## tetragonal (P42/nmc) HfO2 with Sn on 25% of the cation sites, stress-free, one quasi-random Hf24Sn8O64 cell
r²SCAN+rVV10 results
remark: this method missed its lab check; the tetragonal cell is distorted, and is tetragonal only on average
energy relative to the polar Pca21 phase: 40.1 meV per formula unit

## reaction Al(N(CH3)3)* → Al* + N(CH3)3* on Al-terminated γ-TiAl(110)
harmonic transition-state theory on rev-vdW-DF2 results
remark: this method missed its lab check on barriers
log10 of the forward rate constant in s⁻¹ (200 °C): 4.6
log10 of the forward rate constant in s⁻¹ (300 °C): 6.1
log10 of the forward rate constant in s⁻¹ (400 °C): 7.2
log10 of the backward rate constant in s⁻¹ (300 °C, per site at unit coverages): 8.1